r2SCAN+rVV10 with HSE06 band edges run on trigonal GeO2(10-10) with a monoclinic Nb2O5(100) overlayer finished: valence band offset ΔE_v (positive if lower in GeO2) = 1.25 eV, conduction band offset ΔE_c (positive if lower in GeO2) = -0.08 eV
r2SCAN+rVV10 run on tetragonal LaOF(001)/face-centered cubic Al(100) junction (remark: this method missed its lab check) finished: film's out-of-plane static permittivity = 10.7
r2SCAN with HSE06 band edges run on AgNi on amorphous Al2O3 (remark: a learned potential made the glass; doubtful) finished: Schottky barrier height for holes = 4.313 eV
r2SCAN+rVV10 run on rhombohedral Bi4Se3(0001)/fcc Ni(111) junction finished: work of separation per unit area = 1.42 J/m2, minimum atom–atom distance between film and substrate = 2.73 Å, ΔΦ (Bi4Se3 relative to Ni) = -0.59 eV
r2SCAN+rVV10 with HSE06 band edges run on face-centered cubic Pt(111)/orthorhombic InGaN2(010) [wurtzite (10-10)] (remark: this method failed a lab check: a barrier's change between two metals on one substrate) finished: Schottky barrier height for electrons = 0.46 eV, Schottky barrier height for holes = 1.14 eV
r2SCAN+rVV10 run on P-1 HfZrO4(001) on Fm-3m Cu(100) (remark: this method missed its lab check) finished: film's out-of-plane static permittivity = 15.3
r2SCAN meta-GGA run on Ti3Ir/Si(110) finished: interfacial energy σ = -0.28 J/m2
r2SCAN+rVV10 with HSE06 band edges run on hexagonal WSe2(0001) with an orthorhombic GdScO3(110) overlayer (remark: 4f levels left out) finished: valence band offset ΔE_v (positive if lower in WSe2) = -1.17 eV, conduction band offset ΔE_c (positive if lower in WSe2) = 3.69 eV
r2SCAN+rVV10 with HSE06 band edges run on cubic LaMg2(100)/tetragonal BaTiO3(100) (remark: this method failed a lab check: a barrier's change between two metals on one substrate) finished: Schottky barrier height for electrons = 0.00 eV, Schottky barrier height for holes = 3.28 eV
HSE06 + SOC run on junction between InAlP (37.5% In) and InAlAs (6.25% In), (001) orientation, at the in-plane lattice constant of GaAs finished: conduction band offset ΔE_c (positive if lower in In0.375Al0.625P) = 0.105 eV, valence band offset ΔE_v (positive if lower in In0.0625Al0.9375As) = -0.323 eV, theoretical band gap E_g of In0.375Al0.625P = 2.141 eV, theoretical band gap E_g of In0.0625Al0.9375As = 1.923 eV
HSE06 hybrid DFT run on CoSi2(110)/Si(110) interface with interstitial O, 1.59×10¹⁴ atoms/cm² (remark: the contact is strongly strained; this method puts another site lower; an idealized interface; the same calculation in r2SCAN failed its lab check) finished: energy of an interstitial in bulk Si relative to the main interface site = 0.06 eV, interfacial interstitial energy relative to the main interface site = -0.08 eV, relative energy of an interstitial in the bulk of CoSi2 (main interface site as zero) = 1.32 eV
a dielectric-dependent hybrid + SOC run on junction between KSbO3 and Sr0.5Ca0.5Sn0.5Ti0.5O3, (001) orientation, at the in-plane lattice constant of SrTiO3 finished: valence band offset ΔE_v (positive if lower in Sr0.5Ca0.5Sn0.5Ti0.5O3) = -0.221 eV, theoretical band gap E_g of KSbO3 = 1.436 eV, theoretical band gap E_g of Sr0.5Ca0.5Sn0.5Ti0.5O3 = 5.179 eV